Computed values

Ba2CdTeO6 (R-3), +1.2% (0001) biaxial strain by r²SCAN → cell length a 5.997 Å, lattice constant c 14.33 Å, density 6.814 g cm⁻³, nearest-neighbor distance averaged over all atoms 2.153 Å, minimum first-shell distance around Ba 2.840 Å, largest Ba–ligand distance in the first coordination shell 3.168 Å
Mg3CdTe4 (P-43m) by r²SCAN → cell length a 6.488 Å, density 4.231 g cm⁻³, nearest-neighbor distance averaged over all atoms 2.804 Å, mean Te–neighbor distance (4 nearest neighbors) 2.809 Å
Ge3Te4 (R-3m) by r2SCAN+rVV10 → cell length a 3.999 Å, lattice constant c 41.44 Å, density 6.321 g cm⁻³, nearest-neighbor distance averaged over all atoms 2.820 Å
SrMg2H6 (P4/mmm), P = 4 GPa by r²SCAN → cell length a 3.669 Å, lattice constant c 7.831 Å, density 2.241 g cm⁻³, nearest-neighbor distance averaged over all atoms 1.944 Å, minimum first-shell distance around Sr 2.489 Å, largest Sr–ligand distance in the first coordination shell 2.594 Å
TaPt (Pmma) by r²SCAN → cell length a 4.646 Å, unit-cell edge length b 2.788 Å, lattice constant c 5.000 Å, density 19.28 g cm⁻³, nearest-neighbor distance averaged over all atoms 2.788 Å, minimum first-shell distance around Ta 2.788 Å
HfZrN2O (I4mm) by r²SCAN → cell length a 3.996 Å, lattice constant c 10.95 Å, density 5.961 g cm⁻³, nearest-neighbor distance averaged over all atoms 2.023 Å
stannite-type copper cadmium tin selenide by r²SCAN → cell length a 5.852 Å, lattice constant c 11.47 Å, density 5.699 g cm⁻³, nearest-neighbor distance averaged over all atoms 2.471 Å, mean Se–neighbor distance (4 nearest neighbors) 2.522 Å; vs measured: a = 5.826 Å (tetragonal), density = 5.76 g/cm³ (tetragonal)
V5Mo2 (I4/mmm), P = 2.5 GPa by r²SCAN → cell length a 3.025 Å, lattice constant c 20.95 Å, density 7.733 g cm⁻³, nearest-neighbor distance averaged over all atoms 2.603 Å, minimum first-shell distance around Mo 2.616 Å, largest Mo–ligand distance in the first coordination shell 2.634 Å
Ca2SnSe2S (Imm2), +2.25% biaxial strain in the (001) plane by r²SCAN → cell length a 4.259 Å, unit-cell edge length b 6.044 Å, lattice constant c 12.40 Å, density 4.047 g cm⁻³, nearest-neighbor distance averaged over all atoms 2.931 Å, minimum first-shell distance around Sn 2.967 Å
CsInZrF6 (C2) by PBEsol → cell length a 6.506 Å, unit-cell edge length b 11.30 Å, density 3.551 g cm⁻³, nearest-neighbor distance averaged over all atoms 2.205 Å, β (conventional cell) 90.03 deg
C40 tantalum digermanide, P = 15 GPa by r²SCAN → cell length a 4.824 Å, lattice constant c 6.620 Å, density 12.18 g cm⁻³, nearest-neighbor distance averaged over all atoms 2.602 Å, minimum first-shell distance around Ge 2.594 Å, largest Ge–ligand distance in the first coordination shell 2.815 Å; vs measured: TaGe2 (CrSi2 type, P6222) at ambient pressure: a = 4.948 Å, density = 11.392 g/cm³ (X-ray density)
Mo6RuAg (Pm-3) by r²SCAN → cell length a 4.994 Å, density 10.46 g cm⁻³, nearest-neighbor distance averaged over all atoms 2.506 Å